According to r2SCAN meta-GGA, cubic N4 W3 Zr1 [Pm-3m] has a net magnetic moment of 0.0 μB per atom.

According to derived from diffusion Monte Carlo on cohesion (with LDA's fixed nodes) and from the RPA on formation and cohesion (on r²SCAN's orbitals), tetragonal As4 Se8 Si1 [P-4] has a shortfall of the RPA's cohesive energy of 0.15 eV per atom.

At the r2SCAN meta-GGA level, rhombohedral Ca1 O1 Sc2 [R-3m] shows a calculated band gap of 0.0 eV.

At the r2SCAN meta-GGA level, the (1 1 0) facet of elpasolite Rb2NaInF6 shows a surface energy of 0.5 J/m².